Simulation summary

r2SCAN predicts that ZnGaSnSb₃ (Imm2) has a K0 of 49 GPa.
PET-OMat-S (machine-learned potential) gives TaCo₃ (Pmmn) a K0 of 220 GPa.
PET-MAD-S 1.6 (machine-learned potential) gives Zr₂WTi₂C₅ (R3̄m) (R3̄m-type order, 25% pairs of dissimilar atoms) a K0 of 240 GPa.
PBEsol predicts that U₂AsN₂ (P3̄m1) has a K0 of 148 GPa.
PET-OMat-S (machine-learned potential) predicts that B1 cadmium oxide (lattice fixed to that of CaO) has a K0 of 107 GPa. When unstrained CdO (halite, Fm-3m) is measured, the bulk modulus is 148 GPa (static compression).
PET-OMAD-S+D3(BJ) (machine-learned potential) predicts that ordered GaSb₀.₅P₀.₅ (Pmc2₁) has a K0 of 68 GPa.
r2SCAN predicts that Al₃SbO₇ (R3m) (lattice fixed to that of Al₃PO₇) has a K0 of 200 GPa.
PET-OMat-S (machine-learned potential) predicts that Ag₂CdSiSe₂Te₂ (Pc) has a K0 of 41 GPa.
PET-OMat-S+D3(BJ) (machine-learned potential) gives Cd₅Mg₂S₆Se (R3m) a K0 of 57 GPa.
MEAM (force field) predicts that MnNi₃Co₂ (Amm2) has a K0 of 188 GPa.
PET-OMat-S (machine-learned potential) gives Ru₅Ni₂Si₄ (P3m1) a K0 of 221 GPa.
HISS gives LaNiO6Cl (P312) (remark: not the ground state) a K0 of 159 GPa.
MACE-MPA-0 (machine-learned potential) gives calcium metatantalate (P4/mmm) a K0 of 195 GPa.
MACE-MPA-0 (machine-learned potential) predicts that LaCu2O4 (I41/a) has a K0 of 136 GPa.
r2SCAN gives La₂Pt₂In (P4/mbm) a K0 of 88 GPa.
r2SCAN predicts that Mg₄SSe₂Te (I4̄2m) has a K0 of 49 GPa.
PET-MAD-S 1.6 (machine-learned potential) gives PAs₃Te₆ (P2₁/m) a K0 of 13 GPa.
MACE-MPA-0 (machine-learned potential) predicts that ordered SnS₀.₂₅Te₀.₇₅ (R3m) (lattice fixed to that of Ge₄STe₃) has a K0 of 78 GPa.
PBEsol predicts that IrTi4Al5 (P4/mmm) has a K0 of 133 GPa.
PBEsol predicts that MgPdGa (P2₁/c) has a K0 of 84 GPa.
PET-MAD-S 1.6 (machine-learned potential) predicts that ordered NbGa₀.₅Al₁.₅ (R3̄m) has a K0 of 143 GPa.
r2SCAN gives SrPdAl (P6̄2m) a K0 of 62 GPa.
PBEsol predicts that Ru2Ni3PtAl6 (P4/mmm) has a K0 of 190 GPa.
PBEsol gives Hg₂SnSiP₄ (I4̄) (lattice fixed to that of Hg₂GeSiP₄) a K0 of 100 GPa.